Simulation summary

| Formula | Method | Remark | d_min(adatom–Ta) at the saddle point of the lowest-energy hopping path [angstrom] | Height above the topmost atom of the clean surface at the saddle point of the lowest-barrier hop [angstrom] | Bader charge at the saddle point of the lowest-barrier hop [e] | abs(μ_spin) on the adatom (Hirshfeld, easiest-hop saddle) [μB] |
|---|---|---|---|---|---|---|
| single Mo adatom on the Ta_0.75W_0.25 top layer of Ta(110) | r2SCAN+rVV10 | the added element's arrangement is assumed | 2.41 | 1.82 | -0.33 | 0.88 |